Calculated properties

cubic ordered ZnTe₀.₈₇₅S₀.₁₂₅ in F-43m / r²SCAN+rVV10 / magnetic moment: 0.00 Bohr magnetons per atom